{"formula": "clean (100) surface of TiN", "case": "surface Ti atom (bonded to 5 N, and to Cl of the adsorbate; 0.1 Å below the adsorbate-free surface's top heavy atom; one of 2 alike) beside intact adsorbed SiMe2Cl2, adsorbed at a surface density of 0.86 × 10¹⁴ per cm²", "xc": "PBEsol ΔSCF on r2SCAN+rVV10 geometries", "remark": "its lab check passed, but had no case like this; partly dissociated, with a bond stretched by over 18%; at best metastable, as a reacted form is lower", "Ti 2p3/2 core-level shift with respect to the substrate line [eV]": 0.05}